crystal; system; theory; remark; result
Cl at the Σ3 (112)[1-10] symmetric tilt grain boundary in bcc Mo; one solute atom per 0.73 nm²; r²SCAN; only its sign was checked against measurements; "free-surface minus interface segregation energy per solute atom (Rice-Wang, negative = embrittling), with the solute at its as-cleaved surface site -4.87 eV; work of separation with solute minus that without, per area (solute not moved to another surface site after cleavage) -1.07 J/m2"
F in an interstitial site at the commensurate RuAl(110)/TaN(0001) interface, TaN in the WC-type structure with Ta termination; one solute per 1.51 nm² of interface, lattice-matched at 6:10 surface cells with a 24.7° twist, mismatch strain of 1.6% and -0.5% taken up by TaN; RPBE; "the same calculation in r2SCAN missed its lab check; an idealized interface, with no sites tried inside the TaN; the conductor would break within itself first"; Rice-Wang change in cleavage work per impurity atom (negative when embrittling), impurity left on the TaN side of the cleaved interface -3.85 eV
interfacial Si in the Cu(111)/Si3N4(0001) coincidence interface (beta polymorph of Si3N4); one solute per 0.50 nm² of interface, lattice-matched at 9:1 surface cells with a 0° twist, mismatch strain of -0.3% and -0.3% taken up by Si3N4; RPBE; "the same calculation in r2SCAN missed its lab check; an idealized interface, with no sites tried inside the Si3N4; the conductor would break within itself first; the fracture surfaces are metastable; includes a transfer of charge that parted faces wouldn't have"; Rice-Wang change in cleavage work per impurity atom (negative when embrittling), impurity left on the Si3N4 side of the cleaved interface 0.73 eV
H at the Al/TiN coincidence phase boundary with (111) planes facing each other and Ti-terminated TiN; one solute per 0.90 nm² of interface, lattice-matched at 13:12 surface cells with a 16.1° twist, mismatch strain of -1.7% and -1.7% taken up by TiN; r²SCAN; "this method missed its lab check; an idealized interface, with no sites tried inside the TiN; the fracture surfaces are metastable; the conductor would break within itself first"; "Rice-Wang change in cleavage work per impurity atom (negative when embrittling), impurity left on the TiN side of the cleaved interface -1.40 eV; ΔW_sep (solute on the TiN fracture surface) -0.25 J/m2"
Ti at the Σ7 (321)[-111] symmetric tilt grain boundary in fcc Cu; one solute atom per 0.96 nm²; GGA-PBEsol; only its sign in r2SCAN was checked against measurements; Rice-Wang change in cleavage work per impurity atom (negative when embrittling), impurity at its minimum-energy site on either cleaved surface 0.24 eV
S solute at the (11-24)[1-100] symmetrical tilt grain boundary in hcp Ru; one impurity atom per 0.65 nm²; r²SCAN; "only its sign was checked against measurements; the host has moments that may be an artifact"; "Rice-Wang change in cleavage work per impurity atom (negative when embrittling), impurity at its minimum-energy site on either cleaved surface -2.48 eV; change in work of separation per area, solute in the most favourable surface site on either side of the fracture -0.62 J/m2"
Mo at the Rh Σ11 (113) symmetric tilt GB with [1-10] tilt axis (fcc); one impurity atom per 0.84 nm²; GGA-PBEsol; only its sign in r2SCAN was checked against measurements; free-surface minus interface segregation energy per solute atom (Rice-Wang, negative = embrittling), with the solute at its as-cleaved surface site 0.11 eV
Mo_Al at the (101)[010] symmetric tilt grain boundary in θ-CuAl2; one impurity atom per 0.92 nm²; r²SCAN; "not checked against measurements; a lower structure of the clean boundary exists"; "Rice-Wang change in cleavage work per impurity atom (negative when embrittling), impurity at its minimum-energy site on either cleaved surface 0.38 eV; change in work of separation per area, solute in the most favourable surface site on either side of the fracture 0.07 J/m2; fracture-surface segregation energy, lowest over the sites of both surfaces, relative to substitutional solute in bulk CuAl2 (negative = attractive) 0.10 eV"
S substituting for Si at the coincidence interface of C54 TiSi2(001) with bcc Ta(110); one solute per 1.18 nm² of interface, 6:15 commensurate surface cells, twist angle 10.7°, in-plane strains of 1.6% and 0.2% in Ta, axes chosen so that a < b < c; RPBE; "the same calculation in r2SCAN missed its lab check; an idealized interface, with no sites tried inside the Ta; the conductor would break within itself first"; change in Griffith work of interfacial separation per solute atom (Rice-Wang, negative if embrittling), solute on the tantalum fracture surface -1.66 eV
B substituting for Si at the Σ5 (310)[001] symmetric tilt grain boundary in fluorite CoSi2; one impurity atom per 0.89 nm²; r²SCAN; "not checked against measurements; the host has moments that may be an artifact; the fracture surfaces are metastable"; "Rice-Wang change in cleavage work per impurity atom (negative when embrittling), impurity at its minimum-energy site on either cleaved surface 0.21 eV; change in work of separation per area, solute in the most favourable surface site on either side of the fracture 0.04 J/m2; fracture-surface segregation energy, lowest over the sites of both surfaces, relative to substitutional solute in bulk CoSi2 (negative = attractive) -1.78 eV"
N segregated to the coincidence interface between Mo(110) and Ru(0001); one impurity atom per 1.05 nm², near-coincidence match of 15:16 surface cells, in-plane rotation 24.7°, misfit accommodated by straining the ruthenium 3% and 0.9%; r²SCAN; "this method missed its lab check; an idealized interface, with no sites tried inside the Ru"; "change in Griffith work of interfacial separation per solute atom (Rice-Wang, negative if embrittling), solute on the ruthenium fracture surface -1.17 eV; solute-induced change in work of separation, with the solute on the Ru side after fracture -0.18 J/m2"
C at the coincidence interface of Cu(111) with two sheets of graphene; solute coverage of one atom per 0.66 nm², surface unit cells matched 12:13, relative rotation 16.1°, -1.5% and -1.5% strain on graphene; r2SCAN+rVV10; "the same calculation in r2SCAN missed its lab check; an idealized interface, with no sites tried inside the graphene; may not be fully relaxed"; "W_sep(with solute) − W_sep(clean) per solute atom (Rice-Wang, solute on the graphene fracture surface) 4.30 eV; change in the work of separation per area (solute on the graphene fracture surface) 1.05 J/m²"
interstitial N at the (111) twin boundary in MnP-type NiSi; one solute atom per 1.14 nm²; r²SCAN; "not checked against measurements; the cut leaves faces that lie above the crystal's plain ones"; "Rice-Wang change in cleavage work per impurity atom (negative when embrittling), impurity at its minimum-energy site on either cleaved surface -1.52 eV; change in work of separation per area, solute in the most favourable surface site on either side of the fracture -0.21 J/m2; segregation energy at the free surface for the solute in its preferred site on either fracture surface, zero at an interstitial site in bulk NiSi (negative = segregates) -2.63 eV"
Rh-site Mn at the [1-10] symmetric tilt Σ3 (111) grain boundary in CsCl-type RhAl; one impurity atom per 0.61 nm²; GGA-PBEsol; "not checked against measurements; the fracture surfaces are metastable"; Rice-Wang change in cleavage work per impurity atom (negative when embrittling), impurity at its minimum-energy site on either cleaved surface -1.03 eV
Co at the Ir/TiN coincidence phase boundary with (111) planes facing each other and N-terminated TiN; one solute per 1.02 nm² of interface, lattice-matched at 16:13 surface cells with a 13.9° twist, mismatch strain of 0.8% and 0.8% taken up by TiN; RPBE; "the same calculation in r2SCAN missed its lab check; an idealized interface, with no sites tried inside the TiN"; change in Griffith work of interfacial separation per solute atom (Rice-Wang, negative if embrittling), solute on the iridium fracture surface -0.98 eV
N at the coincidence interface of Rh(111) with bcc Ta(110); one impurity atom per 0.75 nm², near-coincidence match of 6:5 surface cells, in-plane rotation 19.5°, misfit accommodated by straining the tantalum -0.4% and -2.4%; r²SCAN; "this method missed its lab check; an idealized interface, with no sites tried inside the Ta; the host has moments that may be an artifact; the conductor would break within itself first"; "change in Griffith work of interfacial separation per solute atom (Rice-Wang, negative if embrittling), solute on the tantalum fracture surface -1.33 eV; solute-induced change in work of separation, with the solute on the Ta side after fracture -0.28 J/m2"
Ti on the Al site at the coincidence interface between NiAl(110) and O-terminated α-quartz SiO2(0001); one solute per 1.74 nm² of interface, lattice-matched at 15:8 surface cells with a 30° twist, mismatch strain of 2.9% and 0.8% taken up by SiO2; GGA-PBEsol; "the same calculation in r2SCAN missed its lab check; an idealized interface, with no sites tried inside the SiO2; the partner has distorted; the conductor would break within itself first; the fracture surfaces are metastable; the bare oxygen-rich face may have a lower form"; Rice-Wang change in cleavage work per impurity atom (negative when embrittling), impurity left on the NiAl side of the cleaved interface 0.84 eV
N_i at the tetragonal WSi2(110)/Ta-terminated WC-type TaN(0001) coincidence-lattice interface; one solute per 0.71 nm² of interface, lattice-matched at 4:9 surface cells with a 0.2° twist, mismatch strain of 3.1% and 2.3% taken up by TaN; r²SCAN; "this method missed its lab check; an idealized interface, with no sites tried inside the TaN; the host has moments that may be an artifact; the conductor would break within itself first"; "Rice-Wang change in cleavage work per impurity atom (negative when embrittling), impurity left on the TaN side of the cleaved interface -1.81 eV; ΔW_sep (solute on the TaN fracture surface) -0.41 J/m2"
interstitial F atom at the Σ5 (310)[001] symmetric tilt boundary of L1₂ Al3Sc; one impurity atom per 1.06 nm²; GGA-PBEsol; not checked against measurements; Rice-Wang change in cleavage work per impurity atom (negative when embrittling), impurity at its minimum-energy site on either cleaved surface -1.49 eV
interstitial hydrogen at the Σ = 5 (210)[001] symmetrical tilt grain boundary in fluorite-type NiSi2; one impurity atom per 1.30 nm²; r²SCAN; "not checked against measurements; the cut leaves faces that lie above the crystal's plain ones"; "free-surface minus interface segregation energy per solute atom (Rice-Wang, negative = embrittling), with the solute at its as-cleaved surface site -0.43 eV; work of separation with solute minus that without, per area (solute not moved to another surface site after cleavage) -0.05 J/m2; E_seg^FS of an interstitial solute from bulk NiSi2, solute kept at its as-cleaved position (negative = bound) -1.82 eV"
Si-site S at the coincidence heterointerface of CoSi2(111) (Si termination) with Ti(0001); one impurity atom per 0.86 nm², near-coincidence match of 7:12 surface cells, in-plane rotation 10.9°, misfit accommodated by straining the titanium -2.2% and -2.2%; r²SCAN; "this method missed its lab check; an idealized interface, with no sites tried inside the Ti; the partner has distorted; the fracture surfaces are metastable; the host has moments that may be an artifact; the interface was relaxed in a higher electronic state; the conductor would break within itself first"; "Rice-Wang change in cleavage work per impurity atom (negative when embrittling), impurity left on the CoSi2 side of the cleaved interface -0.23 eV; ΔW_sep (solute on the CoSi2 fracture surface) -0.04 J/m2"
Σ5 (210)[001] symmetric tilt coincidence-site-lattice boundary in CsCl-type RuAl with Cl occupying the Al site; one impurity atom per 1.19 nm²; r²SCAN; "not checked against measurements; the host has moments that may be an artifact"; "Rice-Wang change in cleavage work per impurity atom (negative when embrittling), impurity at its minimum-energy site on either cleaved surface -3.75 eV; change in work of separation per area, solute in the most favourable surface site on either side of the fracture -0.50 J/m2; fracture-surface segregation energy, lowest over the sites of both surfaces, relative to substitutional solute in bulk RuAl (negative = attractive) -4.89 eV"
S substituting for Mo at the coincidence interface of tetragonal MoSi2(110) with Ti(0001); one impurity atom per 0.71 nm², near-coincidence match of 4:9 surface cells, in-plane rotation 0.1°, misfit accommodated by straining the titanium 2.8% and 2.5%; r²SCAN; "this method missed its lab check; an idealized interface, with no sites tried inside the Ti; the conductor would break within itself first"; "Rice-Wang change in cleavage work per impurity atom (negative when embrittling), impurity left on the MoSi2 side of the cleaved interface -1.15 eV; ΔW_sep (solute on the MoSi2 fracture surface) -0.26 J/m2"
F-doped Ir Σ5 (210)[001] symmetric tilt grain boundary (fcc); one impurity atom per 0.83 nm²; RPBE; "only its sign in r2SCAN was checked against measurements; a lower, rearranged form isn't counted; the fracture surfaces are metastable"; Rice-Wang change in cleavage work per impurity atom (negative when embrittling), impurity at its minimum-energy site on either cleaved surface -3.34 eV
sulfur at the coincidence interface of iridium (111) with silicon-terminated 3C-SiC(111); one solute per 0.77 nm² of interface, lattice-matched at 4:3 surface cells with a 30° twist, mismatch strain of 1.9% and 1.9% taken up by SiC; RPBE; "the same calculation in r2SCAN missed its lab check; an idealized interface, with no sites tried inside the SiC; the conductor would break within itself first; includes a transfer of charge that parted faces wouldn't have"; Rice-Wang change in cleavage work per impurity atom (negative when embrittling), impurity left on the SiC side of the cleaved interface -3.73 eV
S_Ti substitutional defect at the coherent heterointerface of C54 TiSi2(001) and α-quartz SiO2(0001) (O-terminated); solute coverage of one atom per 0.59 nm², surface unit cells matched 1:1, relative rotation 0.1°, -2.9% and -3.4% strain on SiO2, a < b < c setting; r²SCAN; "this method missed its lab check; an idealized interface, with no sites tried inside the SiO2; a lower, rearranged form isn't counted; the fracture surfaces are metastable; the host has moments that may be an artifact; the conductor would break within itself first; the bare oxygen-rich face may have a lower form"; "Rice-Wang change in cleavage work per impurity atom (negative when embrittling), impurity left on the TiSi2 side of the cleaved interface -3.62 eV; ΔW_sep (solute on the TiSi2 fracture surface) -0.98 J/m2"
substitutional W on Ti sites at the (131) twin boundary of C54-TiSi2; area per solute 0.73 nm², axis convention a < b < c; r²SCAN; not checked against measurements; "free-surface minus interface segregation energy per solute atom (Rice-Wang, negative = embrittling), with the solute at its as-cleaved surface site 0.63 eV; work of separation with solute minus that without, per area (solute not moved to another surface site after cleavage) 0.14 J/m2; E(solute at its as-cleaved free-surface site) − E(solute substituted in bulk TiSi2) 0.72 eV"
Cl at the coincidence interface of Rh(111) with two sheets of graphene; solute coverage of one atom per 0.81 nm², surface unit cells matched 13:16, relative rotation 13.9°, -1.6% and -1.6% strain on graphene; rev-vdW-DF2; "the same calculation in r2SCAN missed its lab check; an idealized interface, with no sites tried inside the graphene"; change in Griffith work of interfacial separation per solute atom (Rice-Wang, negative if embrittling), solute on the rhodium fracture surface -1.95 eV
Ni at the coincidence interface of Cu(111) with N-terminated WC-type TaN(0001); one solute atom per 0.66 nm², matched at 4:3 surface cells, rotated by 30°, TaN strained by -0.6% and -0.6%; RPBE; "the same calculation in r2SCAN missed its lab check; an idealized interface, with no sites tried inside the TaN; the fracture surfaces are metastable"; change in Griffith work of interfacial separation per solute atom (Rice-Wang, negative if embrittling), solute on the copper fracture surface 0.14 eV
nitrogen at the coincidence-lattice interface between Ru(0001) and the O-terminated (0001) face of α-quartz SiO2; one solute per 0.82 nm² of interface, lattice-matched at 13:4 surface cells with a 13.9° twist, mismatch strain of -0.9% and -0.9% taken up by SiO2; RPBE; "the same calculation in r2SCAN missed its lab check; an idealized interface, with no sites tried inside the SiO2; the fracture surfaces are metastable; the bare oxygen-rich face may have a lower form"; change in Griffith work of interfacial separation per solute atom (Rice-Wang, negative if embrittling), solute on the ruthenium fracture surface -1.21 eV
Zn segregated to the coincidence interface between Ru(0001) and Si-terminated 3C-SiC(111); one solute per 0.76 nm² of interface, lattice-matched at 4:3 surface cells with a 30° twist, mismatch strain of 1.4% and 1.4% taken up by SiC; RPBE; "the same calculation in r2SCAN missed its lab check; an idealized interface, with no sites tried inside the SiC; includes a transfer of charge that parted faces wouldn't have"; Rice-Wang change in cleavage work per impurity atom (negative when embrittling), impurity left on the SiC side of the cleaved interface -0.94 eV
Nb segregant at the Ti-terminated Mo(110)/TiN(111) coincidence interface; one solute per 0.98 nm² of interface, lattice-matched at 14:13 surface cells with a 0.8° twist, mismatch strain of 0.2% and -2.7% taken up by TiN; GGA-PBEsol; "the same calculation in r2SCAN missed its lab check; an idealized interface, with no sites tried inside the TiN"; change in Griffith work of interfacial separation per solute atom (Rice-Wang, negative if embrittling), solute on the molybdenum fracture surface -0.26 eV